Computed values

According to PBE0-D3(BJ), the gas-phase reaction Ta(NtBu)H(NMe2)2 → Ta(NtBu)(NMe2) + HNMe2 (remark: not checked against measurements) has an enthalpy of reaction at 298 K of 337.4 kJ/mol and a ΔS$_{rxn}$ at 298 K and 1 bar of 169 J/(mol K).
According to r2SCAN-D4//PBE0-D3(BJ), the gas-phase reaction S(OEt)2 → S(OH)(OEt) + C2H4 (remark: not checked against measurements) has an enthalpy of reaction at 298 K of 78.0 kJ/mol.
According to r2SCAN-D4//PBE0-D3(BJ), the gas-phase reaction Pt(MeCp)Me3 + H2O → Pt(MeCp)Me2(OH) + CH4 (remark: not checked against measurements) has an enthalpy of reaction at 298 K of 14.8 kJ/mol.
According to PW6B95-D3(BJ)//ωB97X-D3(BJ), the silylation channel of the gas-phase SiH$_3$N(CH$_3$)$_2$ + Si$_2$H$_6$ reaction leading to CH$_3$N(CH$_3$)SiH$_2$SiH$_3$ + SiH$_4$ (remark: not checked against measurements) has a ΔH$_{rxn}$ at 298 K of 3.2 kJ/mol.
According to PW6B95-D3(BJ)//ωB97X-D3(BJ), the gas-phase ligand-exchange reaction TiBr$_4$ + AlH(CH$_3$)$_2$ → TiHBr$_3$ + Al(CH$_3$)$_2$Br (remark: not checked against measurements) has a ΔH$_{rxn}$ at 298 K of 6.7 kJ/mol.
According to ωB97M-V//PBE0-D3(BJ), the gas-phase reaction Cu(Me-amd)2 + H2O → Cu(OH)(Me-amd) + HMe-amd (Me-amd: N,N'-dimethylacetamidinato) (remark: not checked against measurements) has an enthalpy of reaction at 298 K of 52.4 kJ/mol, a ΔG (298 K, 1 bar) of 42 kJ/mol, a ΔG (500 K, 1 bar) of 32 kJ/mol and a ΔG (700 K, 1 bar) of 21 kJ/mol.
According to ωB97M-V//PBE0-D3(BJ), the gas-phase reaction InH3 + NH3 → InH2(NH2) + H2 (remark: not checked against measurements) has an enthalpy of reaction at 298 K of -7.2 kJ/mol, a ΔG (298 K, 1 bar) of -5 kJ/mol, a ΔG (500 K, 1 bar) of -4 kJ/mol and a ΔG (700 K, 1 bar) of -4 kJ/mol.
At the PW6B95-D3(BJ)//ωB97X-D3(BJ) level, the gas-phase addition MoO2F2 + N2H4 → MoO(NH2NH)(OH)F2 (remark: not checked against measurements) shows a ΔH$_{rxn}$ at 298 K of -56.6 kJ/mol.
At the CCSD(T)//PBE0-D3(BJ) level, the gas-phase reaction Rh(CH2CHCHCH2)Cp → Rh(CH2CHCHCH)Cp + H (remark: not checked against measurements) shows an enthalpy of reaction at 298 K of 409.2 kJ/mol.
At the PBE0-D3(BJ)//ωB97X-D3(BJ) level, the gas-phase insertion reaction of SiH$_2$ with Ta(CH$_3$)$_3$Cl$_2$ giving Ta(SiH$_2$CH$_3$)(CH$_3$)$_2$Cl$_2$ (remark: the same calculation in ωB97M-V missed its lab check on transition metals' reaction enthalpies) shows a ΔH$_{rxn}$ at 298 K of -248.6 kJ/mol.
According to RPBE//PBE0-D3(BJ), the gas-phase reaction MoOCl → MoO + Cl has an enthalpy of reaction at 298 K of 445.5 kJ/mol.
According to ωB97M-V//PBE0-D3(BJ), the gas-phase reaction CH3NCHC(CH2)OH → CH3NCHCCH + H2O (remark: not checked against measurements) has an enthalpy of reaction at 298 K of 158.1 kJ/mol.